{"formula": "hydroxylated α-cristobalite SiO2(101) (single silanols, 4.9 OH/nm²)", "case": "band of the O-H stretch of hydrogen-bonded OH bonded to Ge (mixed with the O-H stretch of hydrogen-bonded OH bonded to Si; the lower in wavenumber of 2 such; one mode per cell) at the reacting site before the step Ge-O-H* + Hf(NMe2)4 → Ge-O-Hf(NMe2)3* + HNMe2 (earlier: GeCl4 binds at O-H and loses Cl as HCl, then H2O replaces the grafted group's Cl with OH, releasing HCl (three times)), 1.6 nm² cell", "xc": "rev-vdW-DF2", "mean bond distance of the stretching bonds [Å]": 0.998}
{"formula": "hydroxylated m-HfO2(-111) with 2.3 terminal and 2.3 bridging OH groups per nm²", "case": "band of the O-H stretch of hydrogen-bonded OH bonded to two Hf (2 modes per cell) at the reacting site before the step O-H* + Si(nPr)Cl3 → O-Si(nPr)Cl2* + HCl, 1.3 nm² cell", "xc": "DFT-PBEsol", "mean bond distance of the stretching bonds [Å]": 1.030}
{"formula": "β-phase Si3N4 (0001) surface with areal densities of 6.0 NH2/nm² and 6.0 NH/nm²", "case": "band of the antisymmetric Mo-F stretch of F bonded to Mo (mixed with the motion of the slab's own bonds; 2 modes per cell) at the reacting site after the step N-H* + MoF6 → N-MoF5* + HF, 1.5 nm² cell", "xc": "DFT-PBEsol", "remark": "other bonds also changed, which the equation doesn't show; the product may have lower forms", "mean bond distance of the stretching bonds [Å]": 1.893}
{"formula": "bare Mo(110) surface", "case": "band of the antisymmetric Mo-O stretch of O bonded to three Mo (the higher in wavenumber of 2 such; one mode per cell) at the reacting site after the step OH* → O* + H* (earlier: OH is adsorbed alone), 1.1 nm² cell", "xc": "DFT-PBEsol", "remark": "the product may have lower forms", "mean bond distance of the stretching bonds [Å]": 2.042}